Formula, System, Theory, Remark, Result
SiH₃SiH₂/Ru(0001) with 2.5 acac nm⁻² preadsorbed, "1.59 nm² cell, acac: acetylacetonate", rev-vdW-DF2, an adsorbate has partly split, net Bader charge on the adsorbate 0.47 e; work function change on adsorption -0.23 eV; highest harmonic wavenumber of the adsorbate 2077 cm-1
CF₃COOH adsorbate on the clean (110) surface of molybdenum, "coverage 0.89 per nm², intact", r2SCAN+rVV10, -, net Bader charge on the adsorbate -1.16 e; work function change on adsorption 0.04 eV